Task: estimate the r²SCAN+rVV10 result for a gain peak (mostly the symmetric C-H stretch of CH3 bonded to Si) in the infrared difference spectrum (after less before, reacting groups only, field normal to the surface, 20 cm-1 line width) of the step O-H* + SiMe3(NMe2) → O-SiMe3* + HNMe2 on α-cristobalite SiO2(101) with 2.4 trimethylsilyl-capped oxygen atoms and 2.4 OH groups per nm² (A_cell = 1.6 nm²) (remark: such values missed their lab check in r2SCAN+rVV10; one of several forms of this termination; the product may have lower forms).
Answer: band position (harmonic approximation) 3023 cm⁻¹